Computed values

the [Zn(CH$_{2}$N$_{5}$)$_{2}$(OH)(H$_{2}$O)]⁻ anion in water (tetrahedral, singlet, ligand bound by 2 ring N; ligand, in any protonation state: 5-aminotetrazolate) was studied in B3LYP-D4/C-PCM with 12 explicit outer waters, where its mean length of the bonds between Zn and the ligand's endocyclic N equals 2.026 angstrom, its average zinc–hydroxide bond distance equals 1.924 angstrom, its d$_{avg}$(Zn–OH₂) equals 2.077 angstrom, its hydrogen-bond number N$_{HB}$ (donor: solute, acceptor: outer waters) equals 5 and its number of H-bonds accepted from outer-shell waters equals 10.